Within DFT-LDA, the (100) surface plane of MgZrRh in Pnma, #62 (11.1 Å thick film) is found to have a N(E) within ~0.2 eV of E_F of 0.650 states/eV per atom.

Within DFT (PBEsol), FeNiSnO4 in Imma is found to have a N(E) within ~0.4 eV of E_F of 0.602 states/eV per atom, a spin polarisation near the Fermi level of -37.26 % and a max. atomic spin moment m_s of 3.271 μ_B.

The (11-20) surface plane of Sc2SbTe in P63/mmc, #194 (10.2 Å thick film) was studied in r2SCAN meta-GGA, where its E_vac − E_F equals 3.81 eV.

Within vdW-DF-C09, a 2D sheet of Hf4PtS10 in C2/m, #12 (1 monolayer) is found to have a conduction-band effective mass of 0.65 m0.

The (100) surface plane of ordered CdS0.6Se0.4 in Immm, #71 (3.9 Å thick film) was studied in r2SCAN meta-GGA, where its EA equals 3.83 eV.

A (001) surface slab of YFe4Sn6 (slab thickness of about 9 Å, surface indexed in the ordered cell) was studied in r2SCAN meta-GGA, where its magnetic moment per atom equals 0.84 Bohr magnetons per atom.

Ti6Co2NiPd3 in Cmmm, #65 was studied in HSE06 hybrid DFT, where its average volume per atom equals 14.1 Å³ per atom.

The (110) surface of Sc2InAlN4 in P4/mmm (4.4 Å film) was studied in r2SCAN+D3(BJ)-ATM, where its VBM depth below vacuum equals 3.93 eV.